DFT results

[MACE-MPA-0 (machine-learned potential)] Ta2Nb2C3 (No. 160), (11-20) facet, 6.2 Å thick: surface energy = 2.77 J/m²
[PET-OMat-S (machine-learned potential)] In2Au3Sb5 (No. 160), (11-20) facet, 6.7 Å thick: surface energy = 0.22 J/m²
[RPBE] CdZn2S3 (No. 119), (100) facet, 3.9 Å thick (remark: doubtful: it includes the strain energy of another functional's geometry): surface energy = 0.29 J/m²
[PBE] Cd2SeTe (No. 156), (11-20) facet, 13.3 Å thick (remark: doubtful: it includes the strain energy of another functional's geometry): surface energy = 0.16 J/m²
[PBEsol] Hf4CN (No. 65), (010) facet, 3.8 Å thick: surface energy = 2.34 J/m²
[PET-OMAD-S (machine-learned potential)] GaAlN2 (P3m1), (11-20) surface, 4.7 Å film: surface energy = 2.15 J/m²
[PBE] m-zirconium oxide, (010) facet, 7.9 Å thick: surface energy = 2.19 J/m² [experiment: ZrO2 (monoclinic, P21/c): mean surface energy 2.9 J/m² (surface enthalpy, hydrated surface, averaged over facets, calorimetry on nanoparticles)]
[PBEsol] MoSi2-type FeAl2 (I4/mmm), (110) surface, 10.5 Å film (remark: doubtful): surface energy = 2.11 J/m²
[MACE-MPA-0 (machine-learned potential)] CO2 (carbon dioxide) (No. 152), (0001) facet, 4.6 Å thick: surface energy = -1.04 J/m²
[PET-OMAD-S (machine-learned potential)] Na4TlCl4Br (No. 166), (11-20) facet, 6.1 Å thick: surface energy = 0.30 J/m²
[LDA] β-niobium subnitride (No. 162), (11-20) facet, 10.5 Å thick: surface energy = 3.44 J/m²
[rigid-ion Morse (force field)] orthorhombic CaZrO3 (Pnma), (100) surface, 11.6 Å film: surface energy = 2.06 J/m²